the reaction Rh(C2H4)2(acac)* → Rh(C2H4)2* + acac* on Rh(211) precovered with 11.2 B per nm², 1.78 nm² cell, acac: acetylacetonate / harmonic transition-state theory on RPBE//rev-vdW-DF2 (remark: DFT didn't follow the whole path; may be too fast, as any rise to the separated fragments isn't counted) / log₁₀ of the forward rate constant kf (s⁻¹) at 200 °C 6.5 / log₁₀ of the forward rate constant kf (s⁻¹) at 300 °C 7.7 / log₁₀ of the forward rate constant kf (s⁻¹) at 400 °C 8.6 / log10 of the reactive uptake coefficient per gas-surface collision at T = 300 °C -13.6
TaF5* → TaF4* + F* on the Al-terminated Al3Ta(110) surface / harmonic transition-state theory on rev-vdW-DF2 (remark: this method missed its lab check on barriers) / log₁₀ of the forward rate constant kf (s⁻¹) at 200 °C 11.8 / log₁₀ of the forward rate constant kf (s⁻¹) at 300 °C 12.0 / log₁₀ of the forward rate constant kf (s⁻¹) at 400 °C 12.1 / log10 of the reverse rate constant in s⁻¹ at 300 °C, per site at unit coverages 9.9 / log10 of the reactive uptake coefficient per gas-surface collision at T = 300 °C 0.0
the reaction Mo(PhEt)* → Mo* + PhEt* on Mo(321), PhEt: ethylbenzene / harmonic transition-state theory on optB88-vdW//rev-vdW-DF2 (remark: the same calculation in rev-vdW-DF2 missed its lab check on barriers; the barrier may be too low, as DFT didn't follow the whole path) / log₁₀ of the forward rate constant kf (s⁻¹) at 200 °C 4.5 / log₁₀ of the forward rate constant kf (s⁻¹) at 300 °C 6.1 / log₁₀ of the forward rate constant kf (s⁻¹) at 400 °C 7.2 / log10 of the reverse rate constant in s⁻¹ at 300 °C, per site at unit coverages 6.9
the reaction TiF4* + Si* → TiF3* + SiF* on Si-terminated C49-TiSi2(021) (axes a < c < b) / harmonic transition-state theory on r2SCAN+rVV10//rev-vdW-DF2 (remark: the same calculation in rev-vdW-DF2 missed its lab check on barriers; DFT didn't follow the whole path) / log10 of the forward rate constant in s⁻¹ at 200 °C, per site at unit coverages 9.7 / log10 of the forward rate constant in s⁻¹ at 300 °C, per site at unit coverages 10.0 / log10 of the forward rate constant in s⁻¹ at 400 °C, per site at unit coverages 10.3
CH3OH* → CH2OH* + H* on the Si-terminated CoSi2(111) surface / harmonic transition-state theory on r2SCAN+rVV10//rev-vdW-DF2 (remark: the same calculation in rev-vdW-DF2 missed its lab check on barriers) / log₁₀ of the forward rate constant kf (s⁻¹) at 200 °C -0.2 / log₁₀ of the forward rate constant kf (s⁻¹) at 300 °C 1.9 / log₁₀ of the forward rate constant kf (s⁻¹) at 400 °C 3.3 / log10 of the reverse rate constant in s⁻¹ at 300 °C, per site at unit coverages 1.9 / log10 of the reactive uptake coefficient per gas-surface collision at T = 300 °C -8.5
the reaction AlCl2* → AlCl* + Cl* on Ir(111) / harmonic transition-state theory on r2SCAN+rVV10//rev-vdW-DF2 (remark: the same calculation in rev-vdW-DF2 missed its lab check on barriers) / log₁₀ of the forward rate constant kf (s⁻¹) at 200 °C 8.8 / log₁₀ of the forward rate constant kf (s⁻¹) at 300 °C 9.5 / log₁₀ of the forward rate constant kf (s⁻¹) at 400 °C 10.0 / log10 of the reverse rate constant in s⁻¹ at 300 °C, per site at unit coverages 9.5
Ru(CH3)Cl3 + H → RuCl3 + CH4 reaction with all species adsorbed on Ru(0001) / harmonic transition-state theory on RPBE//rev-vdW-DF2 (remark: the saddle is only one stage's, and another may be higher; DFT didn't follow the whole path) / log10 of the forward rate constant in s⁻¹ at 200 °C, per site at unit coverages 7.9 / log10 of the forward rate constant in s⁻¹ at 300 °C, per site at unit coverages 8.9 / log10 of the forward rate constant in s⁻¹ at 400 °C, per site at unit coverages 9.6 / log10 of the reverse rate constant in s⁻¹ at 300 °C, per site at unit coverages 5.9
SiHCH2CHCH2 dissociation into CH2CHCH2 and SiH on the Si-terminated (011) surface of PtSi (lattice axes b < a < c) / harmonic transition-state theory on r2SCAN+rVV10//rev-vdW-DF2 (remark: the same calculation in rev-vdW-DF2 missed its lab check on barriers; the saddle has no imaginary mode on a rigid slab) / log₁₀ of the forward rate constant kf (s⁻¹) at 200 °C 6.0 / log₁₀ of the forward rate constant kf (s⁻¹) at 300 °C 7.4 / log₁₀ of the forward rate constant kf (s⁻¹) at 400 °C 8.5 / log10 of the reverse rate constant in s⁻¹ at 300 °C, per site at unit coverages 9.2
CH2* → CH* + H* on the Si-terminated Mo5Si3(110) surface / harmonic transition-state theory on optB88-vdW//rev-vdW-DF2 (remark: the same calculation in rev-vdW-DF2 missed its lab check on barriers) / log₁₀ of the forward rate constant kf (s⁻¹) at 200 °C 7.3 / log₁₀ of the forward rate constant kf (s⁻¹) at 300 °C 8.3 / log₁₀ of the forward rate constant kf (s⁻¹) at 400 °C 9.0 / log10 of the reverse rate constant in s⁻¹ at 300 °C, per site at unit coverages 5.9
the reaction Ti(NH)I* → TiI* + NH* on N/Ti-terminated TiN(100) / harmonic transition-state theory on rev-vdW-DF2 (remark: this method missed its lab check on barriers) / log₁₀ of the forward rate constant kf (s⁻¹) at 200 °C -15.1 / log₁₀ of the forward rate constant kf (s⁻¹) at 300 °C -10.3 / log₁₀ of the forward rate constant kf (s⁻¹) at 400 °C -6.9 / log10 of the reverse rate constant in s⁻¹ at 300 °C, per site at unit coverages 10.7
reaction Ni(cyclo[CCHCHCHCH])(Cp)* → Ni(Cp)* + cyclo[CCHCHCHCH]* on Si-terminated NiSi2(111) / harmonic transition-state theory on optB88-vdW//rev-vdW-DF2 (remark: the same calculation in rev-vdW-DF2 missed its lab check on barriers) / log₁₀ of the forward rate constant kf (s⁻¹) at 200 °C 9.5 / log₁₀ of the forward rate constant kf (s⁻¹) at 300 °C 10.0 / log₁₀ of the forward rate constant kf (s⁻¹) at 400 °C 10.3 / log10 of the reverse rate constant in s⁻¹ at 300 °C, per site at unit coverages 5.4
surface step cyclo[CH(SiH2)CHCHCHCH]* → (Cp)* + SiH2* on the Ru/Si-terminated CsCl-type RuSi(110) surface / harmonic transition-state theory on r2SCAN+rVV10//rev-vdW-DF2 (remark: the same calculation in rev-vdW-DF2 missed its lab check on barriers) / log₁₀ of the forward rate constant kf (s⁻¹) at 200 °C 5.1 / log₁₀ of the forward rate constant kf (s⁻¹) at 300 °C 6.7 / log₁₀ of the forward rate constant kf (s⁻¹) at 400 °C 7.9 / log10 of the reverse rate constant in s⁻¹ at 300 °C, per site at unit coverages 11.8
surface reaction CH3CH(ads) → CH2CH(ads) + H(ads) on the Mo/N-terminated (001) plane of β-Mo2N / harmonic transition-state theory on rev-vdW-DF2 (remark: this method missed its lab check on barriers) / log₁₀ of the forward rate constant kf (s⁻¹) at 200 °C 9.0 / log₁₀ of the forward rate constant kf (s⁻¹) at 300 °C 9.7 / log₁₀ of the forward rate constant kf (s⁻¹) at 400 °C 10.2 / log10 of the reverse rate constant in s⁻¹ at 300 °C, per site at unit coverages 5.9
reaction cyclo[CCCHCHCHCH]* → CHCHCHCCCH* on Si-terminated hexagonal MoSi2(10-11) / harmonic transition-state theory on RPBE//rev-vdW-DF2 / log₁₀ of the forward rate constant kf (s⁻¹) at 200 °C -4.9 / log₁₀ of the forward rate constant kf (s⁻¹) at 300 °C -1.8 / log₁₀ of the forward rate constant kf (s⁻¹) at 400 °C 0.3 / log10(k_rev/s⁻¹) at 300 °C 4.2
reaction CH2CHC* → CHCHC* + H* on Si-terminated ZrSi2(021) (axes c < a < b) / harmonic transition-state theory on rev-vdW-DF2 (remark: this method missed its lab check on barriers) / log₁₀ of the forward rate constant kf (s⁻¹) at 200 °C 4.4 / log₁₀ of the forward rate constant kf (s⁻¹) at 300 °C 5.9 / log₁₀ of the forward rate constant kf (s⁻¹) at 400 °C 6.9 / log10 of the reverse rate constant in s⁻¹ at 300 °C, per site at unit coverages 0.8
reaction Al(Me-amd)Cl2* → Al(Me-amd)Cl* + Cl* on Al-terminated RuAl(100), Me-amd: N,N'-dimethylacetamidinate / harmonic transition-state theory on optB88-vdW//rev-vdW-DF2 (remark: the same calculation in rev-vdW-DF2 missed its lab check on barriers) / log₁₀ of the forward rate constant kf (s⁻¹) at 200 °C 8.7 / log₁₀ of the forward rate constant kf (s⁻¹) at 300 °C 9.5 / log₁₀ of the forward rate constant kf (s⁻¹) at 400 °C 10.1 / log10 of the reverse rate constant in s⁻¹ at 300 °C, per site at unit coverages 11.5 / log10 of the reactive uptake coefficient per gas-surface collision at T = 300 °C 0.0
the reaction RhF4* → RhF3* + F* on Si-terminated MnP-type RhSi(011) (axes b < a < c) / harmonic transition-state theory on RPBE//rev-vdW-DF2 (remark: the saddle is mainly another motion than the bond's breaking; further bonds break past the saddle) / log₁₀ of the forward rate constant kf (s⁻¹) at 200 °C 11.9 / log₁₀ of the forward rate constant kf (s⁻¹) at 300 °C 11.9 / log₁₀ of the forward rate constant kf (s⁻¹) at 400 °C 12.0 / log10 of the reverse rate constant in s⁻¹ at 300 °C, per site at unit coverages -2.0
CH3OH* → CH3O* + H* on the Si-terminated Mo3Si(110) surface / harmonic transition-state theory on r2SCAN+rVV10//rev-vdW-DF2 (remark: the same calculation in rev-vdW-DF2 missed its lab check on barriers) / log₁₀ of the forward rate constant kf (s⁻¹) at 200 °C 5.6 / log₁₀ of the forward rate constant kf (s⁻¹) at 300 °C 6.9 / log₁₀ of the forward rate constant kf (s⁻¹) at 400 °C 7.8 / log10 of the reverse rate constant in s⁻¹ at 300 °C, per site at unit coverages 3.2 / log10 of the reactive uptake coefficient per gas-surface collision at T = 300 °C -2.7
the reaction CH3CHCH2* → CH3CHCH* + H* on N-terminated ε-TaN(10-11) / harmonic transition-state theory on rev-vdW-DF2 (remark: this method missed its lab check on barriers) / log₁₀ of the forward rate constant kf (s⁻¹) at 200 °C 6.2 / log₁₀ of the forward rate constant kf (s⁻¹) at 300 °C 7.5 / log₁₀ of the forward rate constant kf (s⁻¹) at 400 °C 8.5 / log10 of the reverse rate constant in s⁻¹ at 300 °C, per site at unit coverages 2.2 / log10 of the reactive uptake coefficient per gas-surface collision at T = 300 °C 0.0
the reaction CH3NHCH2* → CH3NHCH* + H* on Cu(111) / harmonic transition-state theory on rev-vdW-DF2 (remark: this method missed its lab check on barriers) / log₁₀ of the forward rate constant kf (s⁻¹) at 200 °C 4.6 / log₁₀ of the forward rate constant kf (s⁻¹) at 300 °C 6.2 / log₁₀ of the forward rate constant kf (s⁻¹) at 400 °C 7.4 / log10 of the reverse rate constant in s⁻¹ at 300 °C, per site at unit coverages 8.0
decomposition of CH3CCHC* into CH2CCHC* and H* over Ni/Si-terminated NiSi(010) (lattice constants ordered b < a < c) / harmonic transition-state theory on rev-vdW-DF2 (remark: this method missed its lab check on barriers) / log₁₀ of the forward rate constant kf (s⁻¹) at 200 °C 3.5 / log₁₀ of the forward rate constant kf (s⁻¹) at 300 °C 5.1 / log₁₀ of the forward rate constant kf (s⁻¹) at 400 °C 6.3 / log10 of the reverse rate constant in s⁻¹ at 300 °C, per site at unit coverages 6.6
the reaction SiClI2* → SiClI* + I* on Si-terminated IrSi(011) (axes b < a < c) / harmonic transition-state theory on RPBE//rev-vdW-DF2 / log₁₀ of the forward rate constant kf (s⁻¹) at 200 °C 11.9 / log₁₀ of the forward rate constant kf (s⁻¹) at 300 °C 12.1 / log₁₀ of the forward rate constant kf (s⁻¹) at 400 °C 12.1 / log10 of the reverse rate constant in s⁻¹ at 300 °C, per site at unit coverages 5.2
the reaction HMe-amd* → Me-amd* + H* on Ni-terminated δ-Ni2Si(100) (axes b < a < c), HMe-amd: N,N'-dimethylacetamidine, Me-amd: N,N'-dimethylacetamidinate / harmonic transition-state theory on rev-vdW-DF2 (remark: this method missed its lab check on barriers) / log₁₀ of the forward rate constant kf (s⁻¹) at 200 °C 5.4 / log₁₀ of the forward rate constant kf (s⁻¹) at 300 °C 6.8 / log₁₀ of the forward rate constant kf (s⁻¹) at 400 °C 7.8 / log10 of the reverse rate constant in s⁻¹ at 300 °C, per site at unit coverages 5.9 / log10 of the reactive uptake coefficient per gas-surface collision at T = 300 °C 0.0
IrF2* + H* → IrF* + HF* step on the (110) surface of IrAl with mixed Al/Ir termination / harmonic transition-state theory on RPBE//rev-vdW-DF2 (remark: the surface itself rearranges; a lower path, on which other bonds change too, may exist; only an estimate, as no saddle converged; further bonds break past the saddle) / log10 of the forward rate constant in s⁻¹ at 200 °C, per site at unit coverages -3.2 / log10 of the forward rate constant in s⁻¹ at 300 °C, per site at unit coverages -0.4 / log10 of the forward rate constant in s⁻¹ at 400 °C, per site at unit coverages 1.5 / log10 of the reverse rate constant in s⁻¹ at 300 °C, per site at unit coverages 1.7